mBJ run on NaCu₃ZrSe₂S₂ (space group #35) finished: directional harmonic mean hole mass ⟨1/mh*⟩⁻¹ = 1.143 m0
HISS run on Mg₅LaAg₄ (space group #123), (110) facet, 9.3 Å film finished: D(E) averaged from about 0.2 eV below to about 0.2 eV above EF = 0.396 states/eV per atom
HSE06 run on ZrCu7Al5 (space group Cm) finished: D(E) averaged from about 0.4 eV below to about 0.4 eV above EF = 0.230 states/eV per atom
HSE06 run on ScCoH₃ (space group #63), (100) facet, 3.4 Å film (remark: doubtful: it includes the strain energy of another functional's geometry) finished: surface energy σ = 1.07 J/m²
HSE06 run on Zr₆CN (space group #163) finished: D(E) averaged from about 0.4 eV below to about 0.4 eV above EF = 0.640 states/eV per atom
SOGGA run on Ca5Ag4Zn (space group P4/mmm) (remark: doubtful: it includes the strain energy of another functional's geometry) finished: E_form = -0.21 eV/atom
TM run on PtSi₂ (space group #58), (010) facet, 12.0 Å film finished: WF = 4.72 eV
HSEsol run on WMoSi₂ (space group #99), (110) facet, 11.2 Å film finished: D(E) averaged from about 0.2 eV below to about 0.2 eV above EF = 0.387 states/eV per atom
HSE06 run on LaAu₄AgGa₂ (space group #166), Li-for-Ag substitution, 1 in 4 (remark: doubtful) finished: D(E) averaged from about 0.4 eV below to about 0.4 eV above EF = 0.294 states/eV per atom
HSE06 run on Zr₄AuGa (space group #124), neutral Au-on-Zr antisite, 24-atom cell finished: D(E) averaged from about 0.4 eV below to about 0.4 eV above EF = 0.766 states/eV per atom
r2SCAN+SOC run on La₂YIn₃Te₆ (space group #12), neutral Te interstitial, 36-atom cell, from the pure elements (remark: doubtful: it includes the strain energy of another functional's geometry) finished: energy of formation = 1.14 eV
r2SCAN+rVV10 run on molybdenum trioxide-II, Co-for-Mo substitution, 1 in 8 finished: calculated maximum gap around the Fermi energy = 1.063 eV, calculated energy gap between occupied and unoccupied states = 1.063 eV; vs observed: undoped MoO3 (Pnma): optical gap = 3.05 eV (direct edge, optical spectra)